DFT results

* CoO8W2Zn2 in C2/c: PBE+U largest local magnetic moment (spin contribution) 2.730 μ_B
* Ag2Cu3InSn2 in Pm, P = 1.5 GPa: DFT (r2SCAN) cell parameter a 5.333 angstrom, b 4.162 angstrom, c-axis lattice parameter 6.422 angstrom, mass density 8.907 g/cm3, average nearest-neighbor distance ⟨d_NN⟩ 2.641 angstrom, shortest In nearest-neighbour distance 2.720 angstrom
* ordered Cd0.5Hg0.5BrI in P-4m2, +3% (001) biaxial strain, out-of-plane dimension fixed: PBE+D3(BJ) (remark: without LO-TO splitting) ω_max(Γ) 158 1/cm
* ordered NiSi0.75Ge0.25 in Pm, -3.6% (010) biaxial strain, out-of-plane dimension fixed: DFT-PBE (remark: doubtful) E(ε) − E(0) 35.94 meV atom⁻¹